cubic CdTe, indium on the cadmium site adjacent to chlorine on the tellurium site, defect charge of 0 by r²SCAN (remark: such values missed their lab check, which had only other elements) => initial-state Cd 3d binding-energy shift from the perfect crystal (mean over 3 atoms 3.1 Å from the defect's centre) 0.18 eV, initial-state Te 3d binding-energy shift from the perfect crystal (mean over 3 atoms 4.4 Å from the defect's centre) -0.24 eV, initial-state Te 3d binding-energy shift from the perfect crystal (mean over 3 atoms 4.6 Å from the defect's centre) 0.10 eV, initial-state Te 3d binding-energy shift from the perfect crystal (mean over 3 atoms 5.1 Å from the defect's centre) 0.05 eV, initial-state Cd 3d binding-energy shift from the perfect crystal (mean over 3 atoms 5.8 Å from the defect's centre) 0.04 eV